monoclinic NiTa$_2$Se$_6$ (nickel tantalum selenide) in C2/m, monoclinic, atomically thin sheet, 1 layer; HSE06+D3(BJ) (remark: doubtful); electron work function 5.23 eV
cubic Li$_2$MgIn intermetallic in Fm-3m, cubic, (110) face, 7.0 Å film; HSE06 hybrid DFT; electron work function 3.71 eV
arsenopyrite-type RhSb$_2$, (001) face, 9.0 Å film; HSE06 hybrid DFT; electron work function 4.62 eV
rhombohedral Ba$_2$Pt$_6$GaAs (barium platinum gallium arsenide) in R-3m, rhombohedral, (11-20) face, 10.0 Å film; r2SCAN meta-GGA; electron work function 4.25 eV